GaRh2Ge (Fm-3m), on the lattice of Co2GaGe by DFT-LDA => density of states N(E) averaged over approximately E_F ± 0.2 eV 0.818 states/eV per atom, mean Fermi speed 2.982 10⁵ m/s
PtLaAsO (P4/nmm) by r2SCAN+rVV10 => density of states N(E) averaged over approximately E_F ± 0.2 eV 0.351 states/eV per atom
Ag3Ru3Mo2 (Amm2) by GGA-PBEsol => density of states N(E) averaged over approximately E_F ± 0.2 eV 0.678 states/eV per atom, Hill-averaged shear modulus G_H 86.61 GPa, isotropic Young's modulus in the Voigt–Reuss–Hill (VRH) scheme 226.6 GPa, ν_H 0.308, v_L (polycrystal) 5.250 km/s, aggregate shear-wave velocity V_S 2.764 km/s
L12 ZrAl3 (Pm-3m), at 3 GPa by r2SCAN meta-GGA => density of states N(E) averaged over approximately E_F ± 0.2 eV 0.425 states/eV per atom, mean Fermi speed 7.575 10⁵ m/s
AgMoZr2 (P4/mmm) by vdW-DF3-opt1 => density of states N(E) averaged over approximately E_F ± 0.2 eV 0.871 states/eV per atom, mean Fermi speed 3.719 10⁵ m/s
TiZrW2N4 (Amm2), on the lattice of TiNbW2N4 by HSE06 hybrid DFT => density of states N(E) averaged over approximately E_F ± 0.2 eV 0.068 states/eV per atom
Ge3Si2C (I-4m2), +1% biaxial strain in the (001) plane by GGA-PBEsol => density of states N(E) averaged over approximately E_F ± 0.2 eV 0.053 states/eV per atom, energy difference ΔE with respect to the unstrained lattice 1.906 meV per atom, average in-plane stress (tensile positive) 1.727 GPa
PdPtSi4 (P4/mmm) by AM05 => density of states N(E) averaged over approximately E_F ± 0.2 eV 0.293 states/eV per atom
PdV8 (I4/mmm) by GGA-PBEsol => density of states N(E) averaged over approximately E_F ± 0.2 eV 1.032 states/eV per atom
Nb3ZrC2N2 (P4/mmm) by HSE06 hybrid DFT => density of states N(E) averaged over approximately E_F ± 0.2 eV 0.351 states/eV per atom
Ru3LuB (Pm-3m) by GGA-PBEsol => density of states N(E) averaged over approximately E_F ± 0.2 eV 1.407 states/eV per atom, Hill-averaged shear modulus G_H 101.7 GPa, isotropic Young's modulus in the Voigt–Reuss–Hill (VRH) scheme 264.3 GPa, single-crystal elastic constant C11 413.8 GPa, single-crystal elastic constant C12 123.3 GPa, single-crystal elastic constant C44 79.80 GPa
W3Ge (Pm-3n) by HSE06 hybrid DFT => density of states N(E) averaged over approximately E_F ± 0.2 eV 0.343 states/eV per atom
AlCu2Ni2 (I4/mmm), +2% biaxial strain in the (001) plane by DFT-LDA => density of states N(E) averaged over approximately E_F ± 0.2 eV 0.464 states/eV per atom
L10 FeNi (P4/mmm), +1% biaxial strain in the (110) plane by LAK => density of states N(E) averaged over approximately E_F ± 0.2 eV 0.672 states/eV per atom, mean Fermi speed 4.521 10⁵ m/s, spin polarisation of the electronic states near the Fermi level -64.27 %, largest atomic spin magnetic moment 3.084 μ_B, energy difference ΔE with respect to the unstrained lattice 1.112 meV per atom, average in-plane stress (tensile positive) 1.439 GPa; vs lab value: unstrained Fe0.5Ni0.5 (alloy, Fm-3m): ordered moment = 2.54 μB (single crystal, for Fe, 300 K, disordered, neutron scattering)
Lu3MgO (Pm-3m) by DFT-LDA => density of states N(E) averaged over approximately E_F ± 0.2 eV 0.475 states/eV per atom
Pt7Sc (Fm-3m) by SCAN => density of states N(E) averaged over approximately E_F ± 0.2 eV 0.934 states/eV per atom
Hf4C3N (Pm-3m) by BEEF-vdW => density of states N(E) averaged over approximately E_F ± 0.2 eV 0.180 states/eV per atom
TiGe (Imm2), on the lattice of SnGe by DFT-LDA => density of states N(E) averaged over approximately E_F ± 0.2 eV 1.334 states/eV per atom, spin polarisation of the electronic states near the Fermi level 27.19 %, largest atomic spin magnetic moment 1.077 μ_B
infinite-layer SrCuO2 (P4/mmm), -0.8% biaxial strain in the (001) plane by HSE06 hybrid DFT => density of states N(E) averaged over approximately E_F ± 0.2 eV 0.137 states/eV per atom, energy difference ΔE with respect to the unstrained lattice 1.959 meV per atom, average in-plane stress (tensile positive) -3.020 GPa
Au4Ti (I4/m), +1.5% uniaxial strain along [100], other dimensions held by GGA-PBEsol => density of states N(E) averaged over approximately E_F ± 0.2 eV 0.676 states/eV per atom, energy difference ΔE with respect to the unstrained lattice 2.489 meV per atom, σ (uniaxial, tension positive) 3.194 GPa
ZrMo2B2 (I4/mmm) by TM => density of states N(E) averaged over approximately E_F ± 0.2 eV 0.339 states/eV per atom
Zn2Cu3Sr (P6/mmm) by GGA-PBEsol => density of states N(E) averaged over approximately E_F ± 0.2 eV 0.347 states/eV per atom, Hill-averaged shear modulus G_H 35.02 GPa, isotropic Young's modulus in the Voigt–Reuss–Hill (VRH) scheme 92.33 GPa, single-crystal elastic constant C11 117.4 GPa, single-crystal elastic constant C12 51.61 GPa, single-crystal elastic constant C13 73.03 GPa
Rh2LaSi2N (I4/mmm), +4.5% biaxial strain in the (100) plane, other dimensions held by r2SCAN+SOC => density of states N(E) averaged over approximately E_F ± 0.2 eV 0.375 states/eV per atom, energy difference ΔE with respect to the unstrained lattice 75.00 meV per atom, average in-plane stress (tensile positive) 15.13 GPa
Zn2PdLaCa (Imm2), -1.2% biaxial strain in the (100) plane by GGA-PBEsol => density of states N(E) averaged over approximately E_F ± 0.2 eV 0.651 states/eV per atom, energy difference ΔE with respect to the unstrained lattice 2.131 meV per atom, average in-plane stress (tensile positive) -1.416 GPa